Simulation summary

MoF6 adsorbed on a full inhibitor layer of bis(dimethylamino)dimethylsilane (bound by SiMe2(NMe2)2 + H* → SiC4H12N* + C2H7N; 1.8 per nm²), less one molecule per cell, on amorphous Al$_2$O$_3$ with 7.2 OH/nm² (1.11 nm² supercell) was studied in transition-state theory on HSE06-D3(BJ)//r2SCAN+rVV10 (remark: not checked against measurements; one patch of a glass that a learned potential made; the slab has a lower form; with estimated vibrations), where its Arrhenius activation energy for molecular desorption (400 °C) equals 1.02 eV, its log10[k$_{des}$,mol (s⁻¹)] at 250 °C equals 8.1, its log10[k$_{des}$,mol (s⁻¹)] at 400 °C equals 10.3 and its log10[k$_{des}$,mol (s⁻¹)] at 550 °C equals 11.7.

Bis(cyclopentadienyl)ruthenium adsorbed on a full inhibitor layer of acetic acid (bound by AcOH + OH* → C2H3O2* + H2O; 3.4 per nm²), less one molecule per cell, on amorphous SiO2 with 4.1 OH per nm² (1.45 nm² cell) was studied in transition-state theory on rev-vdW-DF2//r2SCAN+rVV10 (remark: not checked against measurements; one patch of a glass that a learned potential made; the slab has a lower form; with estimated vibrations), where its Arrhenius activation energy for molecular desorption (250 °C) equals 0.44 eV, its log10[k$_{des}$,mol (s⁻¹)] at 150 °C equals 11.1, its log10[k$_{des}$,mol (s⁻¹)] at 250 °C equals 12.1 and its log10[k$_{des}$,mol (s⁻¹)] at 350 °C equals 12.7.

Bis(tert-butylimido)bis(dimethylamido)molybdenum adsorbed on a full inhibitor layer of acetic acid (bound by AcOH + NH2* → C2H3O2* + NH3; 4.3 per nm²) on amorphous Si$_3$N$_4$ film surface with NH$_2$ and NH site densities of 4.3 and 4.3 nm⁻², respectively (1.16 nm² supercell) was studied in transition-state theory on rev-vdW-DF2//r2SCAN+rVV10 (remark: not checked against measurements; crowded by its periodic images; one patch of a glass that a learned potential made; the slab has a lower form; with estimated vibrations), where its Arrhenius activation energy for molecular desorption (250 °C) equals 0.70 eV, its log10[k$_{des}$,mol (s⁻¹)] at 150 °C equals 11.4 and its log10[k$_{des}$,mol (s⁻¹)] at 250 °C equals 13.0.

Acetone adsorbed on bare W(110) (1.13 nm² cell) was studied in transition-state theory on r2SCAN+rVV10 (remark: the adsorbed molecule has a nearly broken bond), where its Arrhenius activation energy for molecular desorption (250 °C) equals 2.20 eV, its log₁₀ of the Arrhenius prefactor for desorption of the intact molecule, in s⁻¹, at 250 °C equals 18.8, its log10[k$_{des}$,mol (s⁻¹)] at 150 °C equals -7.5, its log10[k$_{des}$,mol (s⁻¹)] at 250 °C equals -2.4, its log10[k$_{des}$,mol (s⁻¹)] at 350 °C equals 1.0 and its log10[k$_{des}$,mol (s⁻¹)] at 450 °C equals 3.4.

Within transition-state theory on rev-vdW-DF2//r2SCAN+rVV10, tricarbonyl(2,3-dimethylbutadiene)ruthenium adsorbed on amorphous HfO$_2$ with 6.7 OH/nm² (1.19 nm² supercell) (remark: not checked against measurements; one patch of a glass that a learned potential made) is found to have an Arrhenius activation energy for molecular desorption (250 °C) of 0.75 eV, a log10[k$_{des}$,mol (s⁻¹)] at 150 °C of 9.4, a log10[k$_{des}$,mol (s⁻¹)] at 250 °C of 11.1, a log10[k$_{des}$,mol (s⁻¹)] at 350 °C of 12.2 and a log10[k$_{des}$,mol (s⁻¹)] at 450 °C of 13.0.

TiCl4 adsorbed on a full inhibitor layer of bis(dimethylamino)dimethylsilane (bound by SiMe2(NMe2)2 → SiC6H17N2* + ½ H2; 1.9 per nm²) on clean Ru(0001) (1.57 nm² supercell) was studied in transition-state theory on optB88-vdW//r2SCAN+rVV10 (remark: not checked against measurements; it binds more strongly between the inhibitors; the adsorbed precursor is ionized, so this holds only at about one per cell; with estimated vibrations), where its Arrhenius activation energy for molecular desorption (250 °C) equals 0.89 eV, its log10[k$_{des}$,mol (s⁻¹)] at 150 °C equals 5.6, its log10[k$_{des}$,mol (s⁻¹)] at 250 °C equals 7.6 and its log10[k$_{des}$,mol (s⁻¹)] at 350 °C equals 9.0.

WCl5 adsorbed on clean Cu(111) (0.88 nm² supercell) was studied in transition-state theory on optB88-vdW//r2SCAN+rVV10 (remark: not checked against measurements), where its Arrhenius activation energy for molecular desorption (250 °C) equals 1.83 eV, its log10[k$_{des}$,mol (s⁻¹)] at 150 °C equals -4.2, its log10[k$_{des}$,mol (s⁻¹)] at 250 °C equals 0.0, its log10[k$_{des}$,mol (s⁻¹)] at 350 °C equals 2.8 and its log10[k$_{des}$,mol (s⁻¹)] at 450 °C equals 4.8.

B2H6 adsorbed on p(2×2) asymmetric-dimer structure of clean Ge(100) (1.28 nm² supercell) was studied in transition-state theory on rev-vdW-DF2//r2SCAN+rVV10 (remark: this method missed its lab check on desorption), where its Arrhenius activation energy for molecular desorption (250 °C) equals 0.23 eV, its log10[k$_{des}$,mol (s⁻¹)] at 150 °C equals 12.0, its log10[k$_{des}$,mol (s⁻¹)] at 250 °C equals 12.5, its log10[k$_{des}$,mol (s⁻¹)] at 350 °C equals 12.9 and its log10[k$_{des}$,mol (s⁻¹)] at 450 °C equals 13.1.

MoCl5 adsorbed on a full inhibitor layer of acetic acid (bound by AcOH + OH* → C2H3O2* + H2O; 4.1 per nm²), less one molecule per cell, on amorphous TiO2 with 4.1 OH per nm² (1.46 nm² cell) was studied in transition-state theory on optB88-vdW//r2SCAN+rVV10 (remark: not checked against measurements; one patch of a glass that a learned potential made; with estimated vibrations), where its Arrhenius activation energy for molecular desorption (400 °C) equals 1.16 eV, its log10[k$_{des}$,mol (s⁻¹)] at 250 °C equals 7.4, its log10[k$_{des}$,mol (s⁻¹)] at 400 °C equals 9.9 and its log10[k$_{des}$,mol (s⁻¹)] at 550 °C equals 11.5.

Within transition-state theory on optB88-vdW//r2SCAN+rVV10, acetic acid adsorbed on bare Mo(110) (1.12 nm² cell) (remark: not checked against measurements; the adsorbed molecule has a nearly broken bond) is found to have an Arrhenius activation energy for molecular desorption (250 °C) of 1.68 eV, a log10[k$_{des}$,mol (s⁻¹)] at 150 °C of -1.4, a log10[k$_{des}$,mol (s⁻¹)] at 250 °C of 2.5, a log10[k$_{des}$,mol (s⁻¹)] at 350 °C of 5.1 and a log10[k$_{des}$,mol (s⁻¹)] at 450 °C of 6.9.

Tetrakis(dimethylamido)hafnium adsorbed on a full inhibitor layer of ethanol (bound by EtOH + OH* → C2H5O* + H2O; 4.5 per nm²), less one molecule per cell, on hydroxylated m-ZrO$_2$($\bar{1}$11), bridging OH coverage 4.5 nm⁻² (1.33 nm² supercell) was studied in transition-state theory on r2SCAN+rVV10 (remark: not checked against measurements; with estimated vibrations), where its Arrhenius activation energy for molecular desorption (250 °C) equals 1.12 eV, its log₁₀ of the Arrhenius prefactor for desorption of the intact molecule, in s⁻¹, at 250 °C equals 22.7, its log10[k$_{des}$,mol (s⁻¹)] at 150 °C equals 9.4 and its log10[k$_{des}$,mol (s⁻¹)] at 250 °C equals 11.9.

RuO4 adsorbed on a full inhibitor layer of butylphosphonic acid (bound by BuPO3H2 → PC4H10O3* + ½ H2; 5.6 per nm²), less one molecule per cell, on pristine TiN(100) (1.78 nm² supercell) was studied in transition-state theory on optB88-vdW//r2SCAN+rVV10 (remark: not checked against measurements; its electronic state is in doubt; the adsorbed precursor is ionized, so this holds only at about one per cell; with estimated vibrations), where its Arrhenius activation energy for molecular desorption (250 °C) equals 1.25 eV, its log10[k$_{des}$,mol (s⁻¹)] at 150 °C equals 0.5, its log10[k$_{des}$,mol (s⁻¹)] at 250 °C equals 3.4 and its log10[k$_{des}$,mol (s⁻¹)] at 350 °C equals 5.3.